Calculated properties

Formula, Space group, System, Method, Remark, Result
BaSrZr2O6, "Imm2, no. 44", -3% biaxial strain in the (010) plane, revPBE, doubtful: it includes the strain energy of another functional's geometry, total energy per atom referenced to zero strain 63.73 meV per atom
Pb3Cd3S2Se4, "P4mm, no. 99", +1.6% biaxial strain in the (110) plane, DFT-PBE, -, total energy per atom referenced to zero strain 4.158 meV per atom; mean in-plane normal stress in the tension-positive convention 1.604 GPa
TiMoAl6, "P4/mmm, no. 123", -1% uniaxial strain along [001], DFT (LDA), doubtful: it includes the strain energy of another functional's geometry, total energy per atom referenced to zero strain -2.313 meV per atom
WMoO6, P21, +3.38% shear strain between [100] and [010], WC, -, total energy per atom referenced to zero strain 2.653 meV per atom; shear stress 1.882 GPa